Relaxed structures from a DFT study of Ti(CH3)2Cp2 adsorbed on N/Ti-terminated TiN(100)

They can include metastable forms and reference structures, such as a clean host or a free molecule. Learned potentials proposed many of the starting structures, and made any amorphous part.

A slab (C12H16N60Ti61, net moment 0.3 μB), relaxed in rev-vdW-DF2 with the first 60 atoms held:
149
Lattice="12.3329 0 0 -5.8037 10.882 0 0 0 27.5" pbc="T T F"
N 0.01 0 6
Ti 7.627 0.363 6
N 2.912 0.726 6
Ti 10.529 1.088 6
N 5.814 1.451 6
Ti 1.098 1.814 6
N 8.716 2.176 6
Ti 4 2.539 6
N -0.715 2.902 6
Ti 6.902 3.265 6
N 2.186 3.627 6
Ti 9.804 3.99 6
N 5.088 4.353 6
Ti 0.373 4.715 6
N 7.99 5.078 6
Ti 3.275 5.441 6
N -1.441 5.804 6
Ti 6.177 6.167 6
N 1.461 6.529 6
Ti -3.255 6.892 6
N 4.363 7.255 6
Ti -0.353 7.617 6
N 7.265 7.98 6
Ti 2.549 8.343 6
N -2.166 8.706 6
Ti 5.451 9.068 6
N 0.736 9.431 6
Ti -3.98 9.794 6
N 3.637 10.156 6
Ti -1.078 10.519 6
Ti 0.01 0 8.115
N 7.627 0.363 8.115
Ti 2.912 0.726 8.115
N 10.529 1.088 8.115
Ti 5.814 1.451 8.115
N 1.098 1.814 8.115
Ti 8.716 2.176 8.115
N 4 2.539 8.115
Ti -0.715 2.902 8.115
N 6.902 3.265 8.115
Ti 2.186 3.627 8.115
N 9.804 3.99 8.115
Ti 5.088 4.353 8.115
N 0.373 4.715 8.115
Ti 7.99 5.078 8.115
N 3.275 5.441 8.115
Ti -1.441 5.804 8.115
N 6.177 6.167 8.115
Ti 1.461 6.529 8.115
N -3.255 6.892 8.115
Ti 4.363 7.255 8.115
N -0.353 7.617 8.115
Ti 7.265 7.98 8.115
N 2.549 8.343 8.115
Ti -2.166 8.706 8.115
N 5.451 9.068 8.115
Ti 0.736 9.431 8.115
N -3.98 9.794 8.115
Ti 3.637 10.156 8.115
N -1.078 10.519 8.115
N 0.014 0.003 10.247
Ti 7.631 0.361 10.222
N 2.914 0.729 10.246
Ti 10.532 1.086 10.222
N 5.812 1.452 10.246
Ti 1.104 1.826 10.23
N 8.714 2.177 10.247
Ti 3.997 2.559 10.24
N -0.716 2.902 10.247
Ti 6.892 3.272 10.228
Ti 9.804 3.99 10.223
Ti 0.383 4.708 10.229
N 7.991 5.079 10.247
Ti 3.278 5.421 10.239
N -1.439 5.803 10.247
Ti 6.17 6.154 10.229
N 1.463 6.528 10.246
Ti -3.256 6.894 10.222
N 4.361 7.252 10.245
Ti -0.356 7.62 10.222
N 7.261 7.978 10.247
Ti 2.549 8.345 10.223
N -2.168 8.706 10.246
Ti 5.452 9.07 10.219
N 0.736 9.431 10.246
Ti -3.98 9.793 10.219
N 3.639 10.156 10.246
Ti -1.078 10.517 10.223
N 2.186 3.627 10.253
N 5.089 4.353 10.252
Ti 0.01 -0.001 12.239
Ti 2.912 0.719 12.235
Ti 5.818 1.445 12.235
Ti 8.717 2.176 12.239
Ti -0.718 2.901 12.242
Ti 7.993 5.079 12.241
Ti -1.442 5.804 12.239
Ti 1.457 6.535 12.235
Ti 4.363 7.261 12.234
Ti 7.265 7.981 12.239
Ti -2.166 8.705 12.241
Ti 0.736 9.431 12.242
Ti 3.638 10.158 12.241
Ti 2.178 3.625 12.302
Ti 5.098 4.355 12.302
N 7.629 0.362 12.394
N 10.529 1.088 12.393
N 1.092 1.803 12.377
N 4.004 2.525 12.377
N 6.913 3.259 12.379
N 9.804 3.99 12.394
N 0.363 4.721 12.38
N 3.271 5.456 12.377
N 6.183 6.178 12.375
N -3.254 6.893 12.393
N -0.354 7.618 12.394
N 2.549 8.344 12.397
N 5.451 9.069 12.392
N -3.98 9.793 12.392
N -1.078 10.518 12.397
H 2.641 2.774 14.53
H 5.144 3.447 14.527
H 2.136 4.533 14.536
H 4.649 5.209 14.509
C 2.196 3.596 15.117
C 5.101 4.392 15.096
H 4.086 1.207 15.419
H 1.179 3.302 15.421
H 6.124 4.683 15.38
H 3.178 6.776 15.366
C 4.138 1.647 16.413
C 3.156 6.36 16.373
H 6.263 2.324 16.53
H 1.04 5.673 16.565
Ti 3.658 4.008 16.698
C 5.283 2.243 16.992
C 2.032 5.771 16.997
H 5.268 6.619 17.064
H 2.046 1.417 17.172
C 3.064 1.763 17.333
C 4.257 6.272 17.263
C 4.92 2.739 18.267
C 2.435 5.308 18.273
C 3.811 5.626 18.44
C 3.547 2.432 18.482
H 5.581 3.248 18.963
H 1.797 4.812 19
H 4.413 5.411 19.318
H 2.973 2.671 19.372

A slab (C12H16N60Ti61, net moment 0.3 μB), relaxed in rev-vdW-DF2 with the first 60 atoms held:
149
Lattice="12.3329 0 0 -5.8037 10.882 0 0 0 27.5" pbc="T T F"
N 0.01 0 6
Ti 7.627 0.363 6
N 2.912 0.726 6
Ti 10.529 1.088 6
N 5.814 1.451 6
Ti 1.098 1.814 6
N 8.716 2.176 6
Ti 4 2.539 6
N -0.715 2.902 6
Ti 6.902 3.265 6
N 2.186 3.627 6
Ti 9.804 3.99 6
N 5.088 4.353 6
Ti 0.373 4.715 6
N 7.99 5.078 6
Ti 3.275 5.441 6
N -1.441 5.804 6
Ti 6.177 6.167 6
N 1.461 6.529 6
Ti -3.255 6.892 6
N 4.363 7.255 6
Ti -0.353 7.617 6
N 7.265 7.98 6
Ti 2.549 8.343 6
N -2.166 8.706 6
Ti 5.451 9.068 6
N 0.736 9.431 6
Ti -3.98 9.794 6
N 3.637 10.156 6
Ti -1.078 10.519 6
Ti 0.01 0 8.115
N 7.627 0.363 8.115
Ti 2.912 0.726 8.115
N 10.529 1.088 8.115
Ti 5.814 1.451 8.115
N 1.098 1.814 8.115
Ti 8.716 2.176 8.115
N 4 2.539 8.115
Ti -0.715 2.902 8.115
N 6.902 3.265 8.115
Ti 2.186 3.627 8.115
N 9.804 3.99 8.115
Ti 5.088 4.353 8.115
N 0.373 4.715 8.115
Ti 7.99 5.078 8.115
N 3.275 5.441 8.115
Ti -1.441 5.804 8.115
N 6.177 6.167 8.115
Ti 1.461 6.529 8.115
N -3.255 6.892 8.115
Ti 4.363 7.255 8.115
N -0.353 7.617 8.115
Ti 7.265 7.98 8.115
N 2.549 8.343 8.115
Ti -2.166 8.706 8.115
N 5.451 9.068 8.115
Ti 0.736 9.431 8.115
N -3.98 9.794 8.115
Ti 3.637 10.156 8.115
N -1.078 10.519 8.115
N 0.008 0.001 10.247
Ti 7.624 0.382 10.24
N 2.911 0.725 10.247
Ti 10.52 1.095 10.228
Ti 1.098 1.814 10.223
Ti 4.01 2.532 10.228
N -0.715 2.902 10.247
Ti 6.906 3.245 10.239
N 2.188 3.627 10.247
Ti 9.798 3.978 10.23
N 5.09 4.352 10.246
Ti 0.371 4.718 10.222
N 7.988 5.075 10.246
Ti 3.271 5.443 10.222
N -1.444 5.802 10.247
Ti 6.176 6.169 10.223
N 1.459 6.53 10.246
Ti -3.254 6.893 10.219
N 4.363 7.255 10.246
Ti -0.353 7.616 10.219
N 7.267 7.98 10.246
Ti 2.549 8.341 10.223
N -2.163 8.708 10.247
Ti 5.455 9.066 10.222
N 0.738 9.434 10.246
Ti -3.978 9.791 10.222
N 3.636 10.158 10.246
Ti -1.072 10.532 10.23
N 5.813 1.451 10.253
N 8.716 2.177 10.253
Ti 0.011 0 12.239
Ti 2.909 0.725 12.241
Ti -0.713 2.903 12.241
Ti 2.185 3.628 12.239
Ti 5.084 4.359 12.235
Ti 7.99 5.084 12.235
Ti -1.44 5.805 12.239
Ti 1.461 6.529 12.241
Ti 4.363 7.255 12.242
Ti 7.265 7.981 12.241
Ti -2.167 8.705 12.239
Ti 0.736 9.425 12.235
Ti 3.642 10.151 12.234
Ti 5.805 1.45 12.302
Ti 8.725 2.178 12.301
N 7.631 0.349 12.378
N 10.54 1.082 12.378
N 1.098 1.814 12.394
N 3.989 2.546 12.378
N 6.899 3.279 12.377
N 9.81 4.001 12.377
N 0.373 4.716 12.393
N 3.274 5.442 12.394
N 6.176 6.168 12.398
N -3.254 6.893 12.392
N -0.353 7.617 12.392
N 2.55 8.342 12.397
N 5.452 9.068 12.394
N -3.98 9.793 12.393
N -1.085 10.509 12.378
H 6.211 0.636 14.518
H 8.742 1.253 14.516
H 5.777 2.415 14.543
H 8.318 3.034 14.543
C 5.796 1.47 15.112
C 8.733 2.183 15.11
H 2.075 9.978 15.301
H 4.766 1.213 15.406
H 9.766 2.424 15.403
H 6.668 4.552 15.405
C 2.01 10.346 16.324
C 6.737 4.146 16.413
H 9.9 0.156 16.726
Ti 7.272 1.798 16.698
H 4.65 3.445 16.797
H -0.149 10.045 16.818
H 8.898 4.422 16.911
C 8.876 0.033 17.068
C 5.676 3.553 17.14
C 0.837 10.391 17.117
C 7.912 4.068 17.2
C 8.36 0.436 18.323
C 6.975 0.11 18.354
C 6.194 3.1 18.377
C 7.58 3.422 18.415
H 8.928 0.896 19.126
H 6.297 0.279 19.185
H 5.628 2.611 19.164
H 8.261 3.22 19.237

A slab (C12H16N60Ti61, net moment 0.3 μB), relaxed in rev-vdW-DF2 with the first 60 atoms held:
149
Lattice="12.3329 0 0 -5.8037 10.882 0 0 0 27.5" pbc="T T F"
N 0.01 0 6
Ti 7.627 0.363 6
N 2.912 0.726 6
Ti 10.529 1.088 6
N 5.814 1.451 6
Ti 1.098 1.814 6
N 8.716 2.176 6
Ti 4 2.539 6
N -0.715 2.902 6
Ti 6.902 3.265 6
N 2.186 3.627 6
Ti 9.804 3.99 6
N 5.088 4.353 6
Ti 0.373 4.715 6
N 7.99 5.078 6
Ti 3.275 5.441 6
N -1.441 5.804 6
Ti 6.177 6.167 6
N 1.461 6.529 6
Ti -3.255 6.892 6
N 4.363 7.255 6
Ti -0.353 7.617 6
N 7.265 7.98 6
Ti 2.549 8.343 6
N -2.166 8.706 6
Ti 5.451 9.068 6
N 0.736 9.431 6
Ti -3.98 9.794 6
N 3.637 10.156 6
Ti -1.078 10.519 6
Ti 0.01 0 8.115
N 7.627 0.363 8.115
Ti 2.912 0.726 8.115
N 10.529 1.088 8.115
Ti 5.814 1.451 8.115
N 1.098 1.814 8.115
Ti 8.716 2.176 8.115
N 4 2.539 8.115
Ti -0.715 2.902 8.115
N 6.902 3.265 8.115
Ti 2.186 3.627 8.115
N 9.804 3.99 8.115
Ti 5.088 4.353 8.115
N 0.373 4.715 8.115
Ti 7.99 5.078 8.115
N 3.275 5.441 8.115
Ti -1.441 5.804 8.115
N 6.177 6.167 8.115
Ti 1.461 6.529 8.115
N -3.255 6.892 8.115
Ti 4.363 7.255 8.115
N -0.353 7.617 8.115
Ti 7.265 7.98 8.115
N 2.549 8.343 8.115
Ti -2.166 8.706 8.115
N 5.451 9.068 8.115
Ti 0.736 9.431 8.115
N -3.98 9.794 8.115
Ti 3.637 10.156 8.115
N -1.078 10.519 8.115
Ti 7.627 0.363 10.223
Ti 10.539 1.081 10.228
N 5.814 1.451 10.247
Ti 1.102 1.794 10.24
N 8.717 2.175 10.246
Ti 3.994 2.527 10.23
N -0.714 2.901 10.245
Ti 6.9 3.267 10.222
N 2.184 3.624 10.246
Ti 9.8 3.992 10.222
N 5.085 4.35 10.247
Ti 0.373 4.718 10.223
N 7.988 5.079 10.246
Ti 3.275 5.442 10.22
N -1.441 5.804 10.246
Ti 6.176 6.165 10.22
N 1.463 6.529 10.246
Ti -3.255 6.89 10.223
N 4.367 7.257 10.247
Ti -0.349 7.615 10.222
N 7.267 7.984 10.246
Ti 2.551 8.34 10.222
N -2.168 8.707 10.246
Ti 5.457 9.081 10.23
N 0.734 9.432 10.247
Ti -3.984 9.813 10.239
N 3.637 10.156 10.247
Ti -1.088 10.526 10.228
N 0.009 0 10.253
N 2.913 0.725 10.253
Ti 5.816 1.452 12.241
Ti 8.714 2.177 12.239
Ti -0.72 2.908 12.233
Ti 2.186 3.633 12.235
Ti 5.089 4.354 12.239
Ti 7.99 5.078 12.241
Ti -1.441 5.804 12.241
Ti 1.461 6.53 12.241
Ti 4.363 7.254 12.239
Ti 7.266 7.974 12.236
Ti -2.162 8.7 12.234
Ti 0.737 9.431 12.239
Ti 3.635 10.156 12.241
Ti 2.921 0.726 12.302
Ti -5.803 10.881 12.302
N 7.628 0.363 12.394
N 10.519 1.095 12.378
N 1.096 1.828 12.377
N 4.006 2.549 12.379
N 6.902 3.265 12.393
N 9.803 3.991 12.393
N 0.372 4.717 12.397
N 3.275 5.442 12.393
N 6.176 6.166 12.393
N -3.254 6.891 12.397
N -0.351 7.617 12.393
N 2.549 8.342 12.393
N 5.445 9.058 12.378
N -3.977 9.779 12.377
N -1.067 10.513 12.377
H 0.001 0.942 14.507
H 2.535 1.528 14.516
H 6.932 10.038 14.545
H -2.859 10.627 14.545
C -0.004 0.015 15.106
C 2.937 0.69 15.112
H 0.681 3.051 15.296
H 3.97 0.932 15.409
H -3.521 8.559 15.438
H 5.487 10.671 15.398
C 0.842 2.706 16.317
C -3.713 8.946 16.437
H 3.028 3.061 16.61
Ti 1.455 0.39 16.698
H 6.428 8.589 16.681
H 11.147 1.983 16.921
C 2.08 2.703 17.002
C 7.362 8.971 17.085
H -1.708 9.709 17.069
C -0.138 2.136 17.168
C -2.762 9.559 17.291
C 1.872 2.124 18.277
C -4.804 9.607 18.339
C 0.495 1.778 18.381
C -3.433 9.966 18.468
H 2.627 1.987 19.045
H 6.749 9.773 19.077
H 0.015 1.325 19.243
H -2.981 10.458 19.324

A slab (C12H16N60Ti61, net moment 0.3 μB), relaxed in rev-vdW-DF2 with the first 60 atoms held:
149
Lattice="12.3329 0 0 -5.8037 10.882 0 0 0 27.5" pbc="T T F"
N 0.01 0 6
Ti 7.627 0.363 6
N 2.912 0.726 6
Ti 10.529 1.088 6
N 5.814 1.451 6
Ti 1.098 1.814 6
N 8.716 2.176 6
Ti 4 2.539 6
N -0.715 2.902 6
Ti 6.902 3.265 6
N 2.186 3.627 6
Ti 9.804 3.99 6
N 5.088 4.353 6
Ti 0.373 4.715 6
N 7.99 5.078 6
Ti 3.275 5.441 6
N -1.441 5.804 6
Ti 6.177 6.167 6
N 1.461 6.529 6
Ti -3.255 6.892 6
N 4.363 7.255 6
Ti -0.353 7.617 6
N 7.265 7.98 6
Ti 2.549 8.343 6
N -2.166 8.706 6
Ti 5.451 9.068 6
N 0.736 9.431 6
Ti -3.98 9.794 6
N 3.637 10.156 6
Ti -1.078 10.519 6
Ti 0.01 0 8.115
N 7.627 0.363 8.115
Ti 2.912 0.726 8.115
N 10.529 1.088 8.115
Ti 5.814 1.451 8.115
N 1.098 1.814 8.115
Ti 8.716 2.176 8.115
N 4 2.539 8.115
Ti -0.715 2.902 8.115
N 6.902 3.265 8.115
Ti 2.186 3.627 8.115
N 9.804 3.99 8.115
Ti 5.088 4.353 8.115
N 0.373 4.715 8.115
Ti 7.99 5.078 8.115
N 3.275 5.441 8.115
Ti -1.441 5.804 8.115
N 6.177 6.167 8.115
Ti 1.461 6.529 8.115
N -3.255 6.892 8.115
Ti 4.363 7.255 8.115
N -0.353 7.617 8.115
Ti 7.265 7.98 8.115
N 2.549 8.343 8.115
Ti -2.166 8.706 8.115
N 5.451 9.068 8.115
Ti 0.736 9.431 8.115
N -3.98 9.794 8.115
Ti 3.637 10.156 8.115
N -1.078 10.519 8.115
N 0.008 0.001 10.247
Ti 7.624 0.383 10.24
N 2.911 0.725 10.247
Ti 10.52 1.095 10.228
Ti 1.098 1.814 10.223
Ti 4.01 2.532 10.228
N -0.715 2.902 10.247
Ti 6.906 3.245 10.239
N 2.188 3.626 10.247
Ti 9.797 3.978 10.23
N 5.09 4.352 10.246
Ti 0.371 4.718 10.222
N 7.988 5.075 10.246
Ti 3.271 5.443 10.222
N -1.445 5.801 10.247
Ti 6.176 6.168 10.223
N 1.459 6.53 10.246
Ti -3.254 6.893 10.219
N 4.363 7.255 10.246
Ti -0.353 7.616 10.219
N 7.267 7.979 10.246
Ti 2.549 8.341 10.223
N -2.163 8.708 10.247
Ti 5.455 9.066 10.222
N 0.738 9.434 10.245
Ti -3.978 9.791 10.222
N 3.636 10.158 10.246
Ti -1.072 10.532 10.23
N 5.813 1.451 10.253
N 8.716 2.176 10.252
Ti 0.011 0 12.239
Ti 2.909 0.725 12.242
Ti -0.713 2.902 12.241
Ti 2.185 3.627 12.239
Ti 5.084 4.358 12.235
Ti 7.99 5.084 12.235
Ti -1.441 5.804 12.239
Ti 1.461 6.528 12.241
Ti 4.363 7.254 12.242
Ti 7.265 7.981 12.241
Ti -2.167 8.705 12.239
Ti 0.735 9.425 12.234
Ti 3.642 10.15 12.234
Ti 5.805 1.45 12.302
Ti 8.725 2.178 12.302
N 7.631 0.348 12.376
N 10.54 1.082 12.378
N 1.098 1.814 12.394
N 3.989 2.545 12.379
N 6.899 3.279 12.378
N 9.81 4 12.378
N 0.373 4.716 12.393
N 3.273 5.442 12.394
N 6.176 6.168 12.397
N -3.254 6.893 12.392
N -0.353 7.617 12.392
N 2.549 8.342 12.397
N 5.452 9.068 12.394
N -3.98 9.793 12.393
N -1.085 10.509 12.378
H 6.216 0.643 14.501
H 8.742 1.245 14.5
H 5.77 2.417 14.562
H 8.316 3.024 14.552
C 5.8 1.462 15.114
C 8.735 2.167 15.106
H 1.937 9.92 15.262
H 4.775 1.191 15.411
H 9.77 2.407 15.397
H 6.796 4.564 15.472
C 1.944 10.291 16.286
C 6.815 4.123 16.467
H 9.872 0.048 16.551
Ti 7.287 1.756 16.697
H 4.699 3.463 16.743
H -0.185 10.043 16.921
C 3.066 10.832 16.958
C 5.712 3.533 17.129
H 8.961 4.329 17.061
C 0.827 10.363 17.155
C 7.955 3.991 17.299
C 8.448 0.366 18.244
C 7.062 0.07 18.367
C 6.168 3.027 18.37
C 7.558 3.316 18.477
H 9.078 0.813 19.007
H 5.559 2.525 19.116
H 6.444 0.256 19.241
H 8.199 3.069 19.318
